First-principles data

epsilon-TiH₂ was studied in PBE (remark: doubtful), where its average electron speed at the Fermi level equals 2.100 10⁵ m/s.

Ni3Si (Pm-3m) (at 3 GPa) was studied in PBEsol, where its average electron speed at the Fermi level equals 1.678 10⁵ m/s, its Drude ħω_p (rms average over x, y and z) equals 1.867 eV and its orientationally averaged ρλ figure of merit equals 23.99 10⁻¹⁶ Ω m².

Within PW91, CsCl-type AlIr is found to have an average electron speed at the Fermi level of 4.341 10⁵ m/s, a Drude ħω_p (rms average over x, y and z) of 4.413 eV and an orientationally averaged ρλ figure of merit of 22.57 10⁻¹⁶ Ω m².

Ba (Im-3m) (at 6 GPa) was studied in PBEsol (remark: doubtful), where its average electron speed at the Fermi level equals 4.650 10⁵ m/s.

In₃Lu (Pm3̄m, #221) was studied in LDA (remark: doubtful), where its average electron speed at the Fermi level equals 7.143 10⁵ m/s.

α-NiS (-0.8% uniaxial strain along [1-100]) was studied in r2SCAN (remark: doubtful), where its average electron speed at the Fermi level equals 3.203 10⁵ m/s.

Within PBE, CrB-type CaSi (remark: doubtful) is found to have an average electron speed at the Fermi level of 3.483 10⁵ m/s.

CsCl-type PdMg (+2% biaxial strain in the (001) plane) was studied in PBEsol (remark: doubtful), where its average electron speed at the Fermi level equals 7.380 10⁵ m/s and its strain energy per atom equals -4.860 meV atom⁻¹.

BiPt (P6₃/mmc, #194) (on the lattice of PtSn) was studied in r2SCAN (remark: doubtful), where its average electron speed at the Fermi level equals 9.176 10⁵ m/s.

Within PBE+rVV10L, hexagonal close-packed Mg (+1.5% biaxial strain in the (10-10) plane) (remark: doubtful) is found to have an average electron speed at the Fermi level of 9.426 10⁵ m/s and a strain energy per atom of 0.582 meV atom⁻¹.

ordered Nb₀.₅Ta₀.₅Mo (Cmmm, #65) was studied in PBEsol (remark: doubtful), where its average electron speed at the Fermi level equals 6.170 10⁵ m/s.

Within revPBE, TaMo3 (P4/mmm) (on the lattice of WMo3) is found to have an average electron speed at the Fermi level of 6.935 10⁵ m/s.

Within PBE, Al₃Ti (P4/mmm, #123) (remark: doubtful) is found to have an average electron speed at the Fermi level of 3.826 10⁵ m/s.

Within AM05, D022 VAl3 (I4/mmm) is found to have an average electron speed at the Fermi level of 2.201 10⁵ m/s.

Cu3Au-type AuAg₃ (on the lattice of Ag3In) was studied in PBEsol, where its average electron speed at the Fermi level equals 10.22 10⁵ m/s, its Drude ħω_p (rms average over x, y and z) equals 8.275 eV and its orientationally averaged ρλ figure of merit equals 9.681 10⁻¹⁶ Ω m².

Within PBEsol, VSe (P6₃/mmc, #194) (remark: not the ground state; doubtful) is found to have an average electron speed at the Fermi level of 2.528 10⁵ m/s.

Within PBE, hcp Re (P6₃/mmc, #194) (-3% biaxial strain in the (10-10) plane) (remark: doubtful) is found to have an average electron speed at the Fermi level of 4.691 10⁵ m/s.

Within PW91, AuCu3-type YIn3 (Pm-3m) (at 6 GPa) (remark: doubtful) is found to have an average electron speed at the Fermi level of 6.787 10⁵ m/s.

GaCuTi₂ (P4/mmm, #123) (on the lattice of Ti2CuAl) was studied in PBEsol (remark: doubtful), where its average electron speed at the Fermi level equals 2.731 10⁵ m/s.

Within PBE, AgRu₃ (P4/mmm, #123) (remark: doubtful) is found to have an average electron speed at the Fermi level of 3.721 10⁵ m/s.

L11 CuPt (R3̄m, #166) (+3% biaxial strain in the (0001) plane) was studied in PBE, where its average electron speed at the Fermi level equals 6.056 10⁵ m/s, its strain energy per atom equals 23.69 meV atom⁻¹, its Drude ħω_p (rms average over x, y and z) equals 6.558 eV, its intraband plasma energy for polarisation parallel to the basal plane equals 7.356 eV, its ħω_p,c equals 4.562 eV and its orientationally averaged ρλ figure of merit equals 8.675 10⁻¹⁶ Ω m².

Sn₂Pb (Fm3̄m, #225) was studied in PBEsol (remark: doubtful), where its average electron speed at the Fermi level equals 7.732 10⁵ m/s.

Within revPBE, Ag (Fm3̄m, #225) (-0.75% biaxial strain in the (001) plane) is found to have an average electron speed at the Fermi level of 14.12 10⁵ m/s, a Drude ħω_p (rms average over x, y and z) of 9.041 eV, an intraband plasma energy for polarisation parallel to the basal plane of 9.036 eV, a ħω_p,c of 9.053 eV, an orientationally averaged ρλ figure of merit of 8.729 10⁻¹⁶ Ω m² and a (ρλ)_ab of 8.758 10⁻¹⁶ Ω m². Experiment gives unstrained Ag (Fm-3m) a plasma energy of 9.1 eV (Drude, interband term separate), a plasma energy of 8.88 eV (Drude fit to reflectance) and a plasma energy of 9.2 eV (optical constants).

TaTiSi₂ (P4/mmm, #123) was studied in PBE (remark: doubtful), where its average electron speed at the Fermi level equals 4.567 10⁵ m/s.